Rh₂La₃As₂O₄ [I4/mmm]
functional: r2SCAN meta-GGA
formation enthalpy: -2.55 eV per atom

ZnMg₃Sb₄ [P2₁]
functional: r2SCAN+rVV10
formation enthalpy: -0.28 eV per atom

RbAsCl₆ [F-43m]
functional: r2SCAN+rVV10
formation enthalpy: -1.11 eV per atom

La₂BaO₂ [I4/mmm]
functional: r2SCAN meta-GGA
formation enthalpy: -2.43 eV per atom

TiCdSiO₅ [C2/c]
functional: HSE06+D3
formation enthalpy: -2.61 eV per atom

Rh₄Sc₃Sb₃ [Imm2]
functional: r2SCAN meta-GGA
formation enthalpy: -1.02 eV per atom

Ti₂O₃ [Pca2₁]
functional: r2SCAN+U
formation enthalpy: -3.13 eV per atom
experiment: Ti2O3 (R-3c): formation enthalpy = -1519.8 kJ/mol, or -3.1504 eV/atom (298 K)

Ge8Se7S [P-1]
functional: r2SCAN+rVV10
formation enthalpy: -0.22 eV per atom